| formula | space group | system | theory | remark | Zr-91 spin-dipolar hyperfine constant A_dip (A∥ = A_iso + 2A_dip) [MHz] |
|---|---|---|---|---|---|
| monoclinic ZrO2 | - | H_i–Ta_Zr, charge +1, spin 1/2, about C1 symmetry, nucleus: Zr with 7 O at 2.05 to 2.25 Å, 3.4 Å from the atom with the most spin | r2SCAN on HSE06 geometries | hardly checked against measurements for such a metal; this charge is never the stable one; the isotropic part lacks core polarization; in a test radical the isotropic part was over 25% off the all-electron value | 0.62 |
| HfZrO4 | Pc | F on O's site next to Sc on Hf's site, polar orthorhombic phase, Hf and Zr in alternate (001) planes, charge -1, spin 1/2, on the O site with 2 Hf and 1 Zr at a mean 2.11 Å, about C1 symmetry, nucleus: Zr with 7 O at 2.02 to 2.30 Å, 3.52 Å from the atom with the most spin | PBEsol on HSE06 geometries | hardly checked against measurements for such a metal; the orbital term is left out, and may be large; the isotropic part lacks core polarization | 0.52 |